Computed values

When a complex of a missing Hf atom and a Si-on-Hf substitution in ordered Hf0.5Zr0.5O2 [Pc, No. 7] (polar orthorhombic phase, Hf and Zr in alternate (001) planes, charge -4, C1 symmetry, local vibrational mode: the 2nd highest of 3, mainly a stretch of O-Si) is calculated with DFT-r2SCAN (remark: its lab check passed, but had no case like this), the harmonic wavenumber is 872 cm^-1, the harmonic frequency with the defect's ²⁸Si replaced by ³⁰Si is 864 cm^-1 and the harmonic LVM frequency with one ¹⁶O located 1.65 Å from the defect Si replaced by ¹⁸O is 850 cm^-1.
We ran PBEsol at r2SCAN's lattice on a complex of a missing O atom and a S-on-O substitution in ZnO (charge 0, Cs symmetry, local vibrational mode: the highest of 3, in a phonon gap) (remark: its lab check passed, but had no case like this) and found that its harmonic wavenumber is 348 cm^-1.
When a complex of an O interstitial and an Al-on-Si substitution in 4H-SiC [P63mc, No. 186] (4H polytype, charge +1, Cs symmetry, local vibrational mode: the 2nd highest of 4, mostly of atoms other than the defect's O and Al) is calculated with PBEsol at r2SCAN's lattice (remark: may lie within the host's longitudinal optical band), the harmonic wavenumber is 969 cm^-1.
We ran r2SCAN+rVV10 on the band of the antisymmetric deformation of CH3 bonded to Si (6 modes per cell) at the reacting site before the step O-SiMe3* + MgCp2 → O-Mg(C5H5)* + Si(C5H5)Me3 (earlier: SiMe3(NMe2) binds at O-H and loses NMe2 as HNMe2) on hydroxylated (101) face of α-cristobalite SiO2 with 4.9 OH nm⁻² present as single silanols (lateral cell size 1.6 nm²) (remark: such values missed their lab check in r2SCAN+rVV10) and found that its ω_harm (intensity-weighted mean) is 1455 cm^-1 and its harmonic frequency with H replaced by D is 1049 cm^-1.
We ran r2SCAN+rVV10 on a gain peak (mostly the O-H stretch of hydrogen-bonded OH bonded to Ga and In) in the infrared difference spectrum (after less before, reacting groups only, field normal to the surface, 20 cm-1 line width) of the step O-H* + AlMe3 → O-AlMe2* + CH4 on a-InGaZnO4 (6.9 OH/nm²) (lateral cell size 1.2 nm²) (remark: such values missed their lab check in r2SCAN+rVV10; one small patch, and a learned potential made the glass; the product may have lower forms) and found that its harmonic wavenumber is 3444 cm^-1.
When the band of the bend of CH bonded to two C and two Mo (the 7th highest in wavenumber of 7 such; 3 modes per cell) at the reacting site before the step C5H5* → C5H4* + H* (earlier: Cp is adsorbed alone) on bare Mo(110) (1.1 nm² cell) is calculated with rev-vdW-DF2 (remark: such values missed their lab check in r2SCAN+rVV10), the ω_harm (intensity-weighted mean) is 750 cm^-1.
When B on Ga's site next to Ca on Ga's site in wurtzite GaN [P63mc] (charge 0, Cs symmetry, local vibrational mode: the 5th highest of 9, mostly of atoms other than the defect's B, in a phonon gap) is calculated with DFT-r2SCAN (remark: its lab check passed, but had no case like this), the harmonic wavenumber is 503 cm^-1.
We ran DFT-PBEsol on the band of the O-H stretch of OH bonded to three Mg (2 modes per cell) at the reacting site after the step O-H* + Hf(NMe2)4 → O-Hf(NMe2)3* + HNMe2 on hydroxylated MgO(111), with 13.1 bridging OH per nm² (lateral cell size 0.9 nm²) (remark: such values missed their lab check in r2SCAN+rVV10; the product may have lower forms) and found that its ω_harm (intensity-weighted mean) is 3770 cm^-1.
We ran rev-vdW-DF2 on the band of the skeletal bend at CH bonded to two C and Co (mixed with the antisymmetric Co-C stretch of CH bonded to two C and Co; 2 modes per cell) at the reacting site after the step CoCp(CO)2 → Co(C5H5)(CO)* + CO* on bare ruthenium (0001) substrate (lateral cell size 1.0 nm²) (remark: such values missed their lab check in r2SCAN+rVV10; the product may have lower forms) and found that its ω_harm (intensity-weighted mean) is 572 cm^-1.
We ran rev-vdW-DF2 on the band of the skeletal bend at N bonded to two C and two Ir (mixed with the skeletal bend at Ir bonded to 9 Ir and N; the 3rd highest in wavenumber of 3 such; one mode per cell) at the reacting site after the step Hf(NMe2)4 → Hf(NMe2)3* + NMe2* on bare iridium (111) substrate (lateral cell size 1.0 nm²) (remark: such values missed their lab check in r2SCAN+rVV10; the product may have lower forms) and found that its harmonic wavenumber is 322 cm^-1.
We ran PBEsol at r2SCAN's lattice on a complex of an O interstitial and a missing Ge atom in zinc-blende Si0.5Ge0.5 [F-43m, No. 216] (an ordered alloy, charge 0, C2v symmetry, local vibrational mode: the 2nd highest of 5, mostly of atoms other than the defect's O) and found that its harmonic vibrational frequency (64-site supercell, single k-point) is 519 cm^-1.
We ran r2SCAN+rVV10 on the band of the Al-N stretch of NH2 bonded to Al and Hf (one mode per cell) at the reacting site after the step N-H* + Hf(NMe2)4 → N-Hf(NMe2)3* + HNMe2 on AlN(10-10) with 1 ML NH2 atop surface Al and 1 ML H atop surface N (one per site) (lateral cell size 0.9 nm²) (remark: noisy force constants; the product may have lower forms) and found that its harmonic wavenumber is 690 cm^-1.
When the band of the bend of CH bonded to two C and Ru (the 2nd highest in wavenumber of 6 such; one mode per cell) at the reacting site after the step RuCp2 → Ru(C5H5)* + C5H5* on bare tungsten (110) substrate (lateral cell size 1.1 nm²) is calculated with rev-vdW-DF2 (remark: such values missed their lab check in r2SCAN+rVV10; the product may have lower forms), the harmonic wavenumber is 1241 cm^-1.
When the band of the scissor of NH2 bonded to Si (the lower in wavenumber of 2 such; one mode per cell) at the reacting site after the step N-H* + Hf(NMe2)4 → N-Hf(NMe2)3* + HNMe2 on (10-10)-oriented β-Si3N4 with 4.5 NH2 and 4.5 NH surface species per nm² (lateral cell size 1.3 nm²) is calculated with DFT-PBEsol (remark: such values missed their lab check in r2SCAN+rVV10; the product may have lower forms), the harmonic wavenumber is 1492 cm^-1.
When a gain peak (mostly the antisymmetric N-C stretch of CH3 bonded to N) in the infrared difference spectrum (after less before, reacting groups only, field normal to the surface, 20 cm-1 line width) of the step SiMe3(NMe2) → SiMe3* + NMe2* on bare monoclinic HfO2(-111) (1.3 nm² cell) is calculated with r2SCAN+rVV10 (remark: such values missed their lab check in r2SCAN+rVV10; the product may have lower forms), the harmonic wavenumber is 1041 cm^-1.
When a complex of a H interstitial and a S-on-As substitution in GaAs (charge 0, C3v symmetry, local vibrational mode: the 3rd highest of 4, 2-fold degenerate) is calculated with PBEsol at r2SCAN's lattice (remark: may lie within the host's longitudinal optical band), the harmonic vibrational frequency (64-site supercell, single k-point) is 291 cm^-1.